When Sc2CoAs in Amm2 (+2.4% biaxial strain in the (010) plane, other dimensions held) is calculated with WC, the computed bandgap is 0.00 eV.